DFT results

In the lab, unstrained Ge3Ru2 (tetragonal high-temperature phase, P-4c2) shows a band gap of 0.34 eV (high-temperature phase, gap derived from resistivity, resistivity vs temperature). According to optB88-vdW, tetragonal Ge3Ru2 (+1.5% equibiaxial strain in (001)) has a calculated smallest direct gap of 0.273 eV.